{"compound": "Cu(001) on GaN(11−20) (wurtzite structure)", "method": "r²SCAN+rVV10 with HSE06 band edges", "n-type SBH [eV]": 1.33, "measured": "Cu on GaN: Schottky barrier for electrons = 1.13 eV (film, 5e+17 carriers per cm³, 298 K, n-type, ideality factor 1.2, I-V)"}
{"compound": "gold(001) on Mo-terminated molybdenum diboride (0001)", "method": "r²SCAN+rVV10", "ideal work of separation (W_sep) [J m-2]": 3.74, "W_adh (upper limit 2 × metal surface energy) [J m-2]": 2.79, "contact angle [deg]": 0, "interfacial distance [Å]": 2.16}
{"compound": "silver(111) on calcium stannate (001)", "method": "r²SCAN+rVV10 with HSE06 band edges", "n-type SBH [eV]": 0.86}
{"compound": "a-Sc0.8Zr0.2O1.6/1L tungsten diselenide interface", "method": "dielectric-dependent PBE0", "remark": "a learned potential made the glass; this method failed its lab check", "theoretical E_g of the dielectric [eV]": 5.748}
{"compound": "Fm-3m RbF(100) on Pm-3m LaAlO3(110)", "method": "r²SCAN+rVV10 with HSE06 band edges", "valence-band edge of RbF above that of LaAlO3 [eV]": -2.32, "conduction-band edge of RbF above that of LaAlO3 [eV]": 0.56}
{"compound": "In0.1875Al0.8125As0.1875P0.8125/MgS0.875Te0.125 on MgS(110)", "method": "HSE06 + spin-orbit coupling", "valence-band edge of In0.1875Al0.8125As0.1875P0.8125 above that of MgS0.875Te0.125 [eV]": 1.015, "theoretical E_g(In0.1875Al0.8125As0.1875P0.8125) [eV]": 2.104, "theoretical E_g(MgS0.875Te0.125) [eV]": 3.436}
{"compound": "iridium(111) on rutile-type silica(100)", "method": "r²SCAN+rVV10", "remark": "this method failed a lab check: a work of adhesion's change between two substrates", "ideal work of separation (W_sep) [J m-2]": 0.40, "W_adh (upper limit 2 × metal surface energy) [J m-2]": 0.40, "contact angle [deg]": 150}
{"compound": "tetragonal zinc tin phosphide (100) on top of tetragonal zinc tin arsenide (100), fit 2", "method": "r²SCAN+rVV10 with HSE06 band edges", "remark": "not checked against measurements", "valence-band edge of ZnSnP2 above that of ZnSnAs2 [eV]": -0.42, "conduction-band edge of ZnSnP2 above that of ZnSnAs2 [eV]": 0.65}